Calculated properties

Y2Au3Zn4Al (P-4m2) was studied in DFT-r2SCAN, where its Y 4d partial density of states at the Fermi level per eV per Y atom equals 0.90, its Au 5d partial density of states at the Fermi level per eV per Au atom equals 0.083, its Zn 3d partial density of states at the Fermi level per eV per Zn atom equals 0.010 and its Al 3p partial density of states at the Fermi level per eV per Al atom equals 0.54.
Within DFT-r2SCAN, Sc2Si (P-62m) is found to have an avg. Im ε_inter for λ from 800 to 2500 nm of 16.
Na2TcI6 (R-3) was studied in r2SCAN+rVV10 shifted to the HSE06 gap, where its calculated offset of the absorption onset above the band gap equals 0.11 eV, its direct-transition absorption onset at α = 10 × 10⁴ cm⁻¹ equals 2.17 eV, its linear absorption coefficient (direct transitions, 589 nm) equals 3.8 per μm and its maximum theoretical PV efficiency for a 0.5-micrometer-thick absorber (direct absorption only) equals 22.6 %.
Within DFT-r2SCAN, ZrIr4Sn6 (I-42m) is found to have an atomic volume of 21.1 Å³/atom.